The etch step (*O)3Ge(OH) + HF(g) + H2O(g) → (*O)3GeF + H2O(g) + H2O(g) (HF replacing OH, with H2O as the proton's relay; Ge in place of the reacting Si atom) on α-cristobalite SiO2(101) with 4.9 single silanols per nm² (1.63 nm² cell) was studied in HSE06-D3(BJ)//r2SCAN+rVV10, where its calculated energy gap E_g of the thin slab with its surface states prior to the reaction equals 7.52 eV, its position of the slab's highest filled level prior to reaction, with the vacuum level set to zero equals -9.22 eV, its slab LUMO energy vs. vacuum before the reaction step equals -1.70 eV, its calculated electronic band gap of the thin slab model at the end of the step, including surface states, with any evolved gas removed equals 7.52 eV, its E_HOMO − E_vac of the slab (after the step, any gaseous product desorbed) equals -9.21 eV and its lowest unoccupied orbital energy ε_LUMO of the slab relative to E_vac (post-step, any volatile product removed) equals -1.69 eV.